formula; space group; theory; result
C11H12BrClN2O2; P-1; r2SCAN+rVV10 shifted to the HSE06 gap; "static refractive index n(0) 1.77; clamped-ion dielectric permittivity ε(∞) 3.15; index of refraction at 589 nm 1.83; optical birefringence (λ → ∞) 0.366; optical birefringence at 589 nm 0.429; Abbe number (νd) 19"
PaZrMoO6; P-31c; r2SCAN+U shifted to the HSE06 gap; "static refractive index n(0) 2.23; clamped-ion dielectric permittivity ε(∞) 4.99; index of refraction at 589 nm 2.32; optical birefringence (λ → ∞) 0.196; optical birefringence at 589 nm 0.214; Abbe number (νd) 18"
zinc carbodiimide; R-3m; r2SCAN shifted to the HSE06 gap; "static refractive index n(0) 2.11; clamped-ion dielectric permittivity ε(∞) 4.43; index of refraction at 589 nm 2.16; optical birefringence (λ → ∞) 0.811; optical birefringence at 589 nm 0.886; Abbe number (νd) 28"
RbURuO6; Imma; r2SCAN shifted to the HSE06 gap; "static refractive index n(0) 2.45; clamped-ion dielectric permittivity ε(∞) 6.01; index of refraction at 589 nm 2.91; optical birefringence (λ → ∞) 0.485; optical birefringence at 589 nm 1.034; direct optical absorption onset E_onset at 1 μm⁻¹ 2.42 eV"
Rb8Au2O3; C2/m; r2SCAN+rVV10 shifted to the HSE06 gap; "static refractive index n(0) 1.92; clamped-ion dielectric permittivity ε(∞) 3.67; index of refraction at 589 nm 2.31; optical birefringence (λ → ∞) 0.067; optical birefringence at 589 nm 0.131; direct optical absorption onset E_onset at 1 μm⁻¹ 2.12 eV"
Cs4NdAc3S8; R-3m; r2SCAN+rVV10 shifted to the HSE06 gap; "static refractive index n(0) 2.10; clamped-ion dielectric permittivity ε(∞) 4.40; index of refraction at 589 nm 2.19; optical birefringence (λ → ∞) 0.068; optical birefringence at 589 nm 0.085; Abbe number (νd) 16"
CsHgIrF6; P312; r2SCAN shifted to the HSE06 gap; "static refractive index n(0) 1.72; clamped-ion dielectric permittivity ε(∞) 2.97; index of refraction at 589 nm 1.99; optical birefringence (λ → ∞) 0.278; optical birefringence at 589 nm 0.618; direct optical absorption onset E_onset at 1 μm⁻¹ 2.32 eV"
BaCaZnBi2; Cmc21; r2SCAN+rVV10 shifted to the HSE06 gap; "static refractive index n(0) 3.77; clamped-ion dielectric permittivity ε(∞) 14.2; index of refraction at 589 nm 4.83; optical birefringence (λ → ∞) 0.036; optical birefringence at 589 nm 0.647; direct optical absorption onset E_onset at 1 μm⁻¹ 0.50 eV"
RbK2Ag3P2; R-3m; r2SCAN+rVV10 shifted to the HSE06 gap; "static refractive index n(0) 2.71; clamped-ion dielectric permittivity ε(∞) 7.32; index of refraction at 589 nm 3.35; optical birefringence (λ → ∞) 0.167; optical birefringence at 589 nm 0.563; direct optical absorption onset E_onset at 1 μm⁻¹ 1.72 eV"
FrNa2F3; I4/mmm; r2SCAN shifted to the HSE06 gap; "static refractive index n(0) 1.48; clamped-ion dielectric permittivity ε(∞) 2.18; index of refraction at 589 nm 1.49; optical birefringence (λ → ∞) 0.012; optical birefringence at 589 nm 0.013; Abbe number (νd) 77"
NaTlCeF6; P-31c; r2SCAN shifted to the HSE06 gap; "static refractive index n(0) 1.56; clamped-ion dielectric permittivity ε(∞) 2.44; index of refraction at 589 nm 1.59; optical birefringence (λ → ∞) 0.020; optical birefringence at 589 nm 0.019; Abbe number (νd) 24"
NZP-type RbHf2(PO4)3; -; r2SCAN shifted to the HSE06 gap; "static refractive index n(0) 1.64; clamped-ion dielectric permittivity ε(∞) 2.70; index of refraction at 589 nm 1.66; optical birefringence (λ → ∞) 0.021; optical birefringence at 589 nm 0.022; Abbe number (νd) 60"